When Cd3SSeTe [Cc] is calculated with DFT (PBEsol), the harmonic average of the effective mass of holes over crystal directions is 0.213 m₀, the modulus of rigidity (Hill average) is 15.08 GPa, the Young's modulus E in the Hill approximation is 41.08 GPa, the Poisson's ratio ν_H in the Hill approximation is 0.361 and the polycrystalline P-wave velocity is 3.540 km s⁻¹.

We ran DFT (PBEsol) on the (010) facet of CaAuInGa [Cmc21] (5.3 Å slab) and found that its E_surf is 0.82 J m⁻².

We ran DFT-LDA on ZrNb4Mn5 [P4/mmm] and found that its density of states within about 0.2 eV of the Fermi energy is 0.630 states/eV per atom.

We ran MACE-MPA-0 (machine-learned potential) on Sc4Co3Ga [P4/mmm] and found that its volume per atom is 16.2 Å³ per atom.

When P_{S} in FrAg3S2 [P-3m1] (on 1 of 12 sublattice sites) is calculated with DFT (PBEsol) (remark: doubtful: the moment doesn't fit the electron count, so bands are partly filled on this k-mesh), the total magnetic moment per cell is 0.556 μB and the largest single-site spin moment (m_max) is 0.128 μB.

We ran DFT (PBEsol) on Ga_{Sn} (site 1 of 3) in PdSn5 [Fmmm] (on 1 of 20 sublattice sites) and found that its density of states within about 0.4 eV of the Fermi energy is 0.432 states/eV per atom.

We ran SG4 on a neutral Ag vacancy (next to 5 Ag, 2 Al and 5 Cu) in Ag5Cu6Al [Cm] (36-atom cell, from the pure elements) (remark: doubtful: it includes the strain energy of another functional's geometry) and found that its formation energy E_f is 1.17 eV.

We ran r2SCAN meta-GGA on Ni2SnSb [P-6m2] and found that its volume per atom is 17.0 Å³ per atom.